* dibismuth tritelluride, ultrathin sheet, biaxially strained in plane by +1%: PBE lowest optical phonon at the zone centre (negative if imaginary) 37.12 cm⁻¹
* CdI2-type stannic selenide, -3% [1-100] uniaxial strain: revPBE+D3(BJ) lowest optical phonon at the zone centre (negative if imaginary) 132.2 cm⁻¹
* La2TiFeO6 (P4/mmm), at 5 GPa: PBEsol volume 11.1 Å³ per atom
* Co2Cu3Al2 (R3m), +0.5% biaxial strain in the (0001) plane: PET-OMat-S (machine-learned potential) volume 12.5 Å³ per atom
* Ba2AgSb (#225): r²SCAN lowest optical phonon at the zone centre (negative if imaginary) 58.19 cm⁻¹
* Hf2TiCrN4 (#10): r2SCAN+rVV10 density of states within about 0.2 eV of the Fermi level 0.408 states/eV per atom, spin polarisation near the Fermi level 0.35 %, largest spin moment on one atom 2.357 μB
* Ni3Fe (R-3m), +1.5% biaxial strain in the (0001) plane: EAM (force field) energy relative to the unstrained cell 5.374 meV/atom, mean in-plane stress, positive in tension 5.046 GPa
* Pd2NiAg2Cu7 (#25): MACE-MPA-0 (machine-learned potential) (remark: without LO-TO splitting) highest zone-center phonon frequency 218 cm⁻¹
* Zr6HfGeO16 (#5): PBE mean electron effective mass 1.64 electron masses
* Ag2PbSnSe4 (I-4), +3.38% shear strain between [110] and [001]: PBE+D3(BJ) energy relative to the unstrained cell -2.572 meV/atom, shear stress -0.357 GPa
* ordered MgTe0.5S0.5 (#115): PBEsol (remark: doubtful) volume 27.5 Å³ per atom
* double perovskite La2CrFeO6 (#148): PBE (remark: not the ground state) net magnetic moment 0.76 μB per atom